Simulation summary

the reaction Ir(EtCp)(chd)* → Ir(chd)* + (EtCp)* on Ir(111) precovered with 5.6 NH per nm², 1.61 nm² cell, chd: 1,3-cyclohexadiene / RPBE//rev-vdW-DF2 (remark: the layer rearranges into a lower form than its reference; counts from the reactant's rearranged layer; the top may be too high, as its layer is in a higher form than the reactant's; the search may have missed a lower arrangement of the layer; the path may rise further; only an estimate, as no saddle converged; the reactant is unbound in this method, so this means little) / E<sub>TS</sub> − E<sub>IS</sub>, with the adsorbed reactant as initial state 1.99 eV
reaction Al(hfac)* → Al* + hfac* on Al/Cu-terminated θ-CuAl2(101), hfac: hexafluoroacetylacetonate / r2SCAN+rVV10//rev-vdW-DF2 (remark: the same calculation in rev-vdW-DF2 missed its lab check; a much lower path may exist) / E<sub>TS</sub> − E<sub>IS</sub>, with the adsorbed reactant as initial state 1.40 eV
MoO<sub>2</sub>I<sub>2</sub>(ads) → MoO<sub>2</sub>I(ads) + I(ads) on tetragonal MoSi<sub>2</sub>(110) (Mo/Si termination) / RPBE//rev-vdW-DF2 (remark: it probably has a faster way to split) / E<sub>TS</sub> − E<sub>IS</sub>, with the adsorbed reactant as initial state 0.11 eV / E<sub>TS</sub> relative to the gas-phase reactant -2.36 eV
reaction Al(C2H5)2(EtCp)* → Al(C2H5)2* + (EtCp)* on Al-terminated Ni2Al3(10-11) / r2SCAN+rVV10//rev-vdW-DF2 (remark: the same calculation in rev-vdW-DF2 missed its lab check; an adsorbate's ring lies on the surface, and has nearly left its metal) / E<sub>TS</sub> − E<sub>IS</sub>, with the adsorbed reactant as initial state 0.04 eV
elementary step Rh(cyclo[CCH<sub>2</sub>CH<sub>2</sub>CHCHCH<sub>2</sub>CH<sub>2</sub>CH])(ads) → Rh(ads) + cyclo[CCH<sub>2</sub>CH<sub>2</sub>CHCHCH<sub>2</sub>CH<sub>2</sub>CH](ads) on the Rh(100) surface / optB88-vdW//rev-vdW-DF2 (remark: the same calculation in rev-vdW-DF2 missed its lab check) / E<sub>TS</sub> − E<sub>IS</sub>, with the adsorbed reactant as initial state 1.10 eV
Ti(CH<sub>3</sub>)Cl<sub>3</sub>* → Ti(CH<sub>2</sub>)Cl<sub>3</sub>* + H* on the Si/Ti-terminated C54-TiSi<sub>2</sub>(131) surface (lattice parameters a < b < c) / rev-vdW-DF2 (remark: this method missed its lab check; a lower path, on which other bonds change too, may exist; it probably has a faster way to split) / E<sub>TS</sub> − E<sub>IS</sub>, with the adsorbed reactant as initial state 1.30 eV / E<sub>TS</sub> relative to the gas-phase reactant -1.85 eV
the reaction Co(CH2CHCH2)(CO)3* → Co(CH2CHCH2)(CO)2* + CO* on Si-terminated CoSi2(111) precovered with 5.4 CH3 per nm², 1.49 nm² cell / RPBE//rev-vdW-DF2 (remark: the surface itself rearranges; only an estimate, as no saddle converged; the reactant is unbound in this method, so this means little) / E<sub>TS</sub> − E<sub>IS</sub>, with the adsorbed reactant as initial state 1.25 eV
reaction H2* → 2 H* on Si-terminated Mo3Si(110) precovered with 17.7 H per nm², 1.35 nm² cell / r2SCAN+rVV10//rev-vdW-DF2 (remark: the same calculation in rev-vdW-DF2 missed its lab check on clean surfaces' barriers; an adsorbed state may be short-lived; the layer rearranges into a higher form than its reference, and a lower one may exist; the search may have missed a lower arrangement of the layer) / E<sub>TS</sub> − E<sub>IS</sub>, with the adsorbed reactant as initial state 0.53 eV
reaction Ni(iPr-dad)2* → Ni(iPr-dad)* + iPr-dad* on Al/Ni-terminated NiAl(110) precovered with 4.9 C2H5 per nm², 1.64 nm² cell, iPr-dad: 1,4-diisopropyl-1,4-diazabutadiene / rev-vdW-DF2 (remark: this method missed its lab check on clean surfaces' barriers; a lower path may have been missed) / E<sub>TS</sub> − E<sub>IS</sub>, with the adsorbed reactant as initial state 2.59 eV / E<sub>TS</sub> relative to the gas-phase reactant 1.80 eV
reaction Al(CH3CH(CH2)CH3)3* → Al(CH3CH(CH2)CH3)2* + CH3CH(CH2)CH3* on Al/Sc-terminated Al3Sc(111) precovered with 2.5 (Cp) per nm², 2.03 nm² cell / rev-vdW-DF2 (remark: this method missed its lab check on clean surfaces' barriers; the surface itself rearranges) / E<sub>TS</sub> − E<sub>IS</sub>, with the adsorbed reactant as initial state 0.92 eV
reaction Ni(acac)2* → Ni(acac)* + acac* on Ni/Si-terminated NiSi(111) precovered with 2.6 Si per nm², 1.54 nm² cell, acac: acetylacetonate / RPBE//rev-vdW-DF2 (remark: DFT didn't follow the whole path; the reactant is unbound in this method, so this means little; the top lies below the separated reactants or products) / E<sub>TS</sub> − E<sub>IS</sub>, with the adsorbed reactant as initial state -0.09 eV
the reaction Al(CH3)2Cl* → Al(CH3)2* + Cl* on Al/Co-terminated CoAl(110) precovered with 6.6 CH3 per nm², 0.91 nm² cell / r2SCAN+rVV10//rev-vdW-DF2 (remark: the same calculation in rev-vdW-DF2 missed its lab check on clean surfaces' barriers; the layer rearranges into a higher form than its reference, and a lower one may exist; an adsorbed state may be short-lived; the barrier may be too high, as the path starts above the reactants' lowest state; the saddle has no imaginary mode on a rigid slab; the slab's lower magnetic state isn't used) / E<sub>TS</sub> − E<sub>IS</sub>, with the adsorbed reactant as initial state 0.93 eV / reverse activation barrier from the separately adsorbed products 0.58 eV
the reaction SiH2I2* → SiHI2* + H* on Co/Si-terminated CoSi(100) precovered with 3.4 CH2CHCH2 per nm², 1.17 nm² cell / RPBE//rev-vdW-DF2 (remark: the layer rearranges into a higher form than its reference, and a lower one may exist; it may split as it lands; the reactant is unbound in this method, so this means little; the top lies below the separated reactants or products) / E<sub>TS</sub> − E<sub>IS</sub>, with the adsorbed reactant as initial state -0.18 eV
the reaction Ru(C6H6)(chd)* → Ru(cyclo[CCHCHCHCHCH])(chd)* + H* on Ru(10-15) precovered with 11.8 H per nm², 1.69 nm² cell, chd: 1,3-cyclohexadiene / RPBE//rev-vdW-DF2 (remark: an adsorbate's ring lies on the surface, and has nearly left its metal; the reactant is unbound in this method, so this means little) / E<sub>TS</sub> − E<sub>IS</sub>, with the adsorbed reactant as initial state 1.17 eV
the reaction RuCl4* → RuCl3* + Cl* on Ru/Si-terminated CsCl-type RuSi(110) precovered with 4.1 I per nm², 0.97 nm² cell / RPBE//rev-vdW-DF2 (remark: the layer rearranges into a higher form than its reference, and a lower one may exist; an adsorbed state may be short-lived; the saddle has no imaginary mode on a rigid slab) / E<sub>TS</sub> − E<sub>IS</sub>, with the adsorbed reactant as initial state 0.65 eV
dissociation of adsorbed CH<sub>2</sub>CHCHC into adsorbed CHCHCHC and H on Pt(111) / r2SCAN+rVV10//rev-vdW-DF2 (remark: the same calculation in rev-vdW-DF2 missed its lab check) / E<sub>TS</sub> − E<sub>IS</sub>, with the adsorbed reactant as initial state 1.07 eV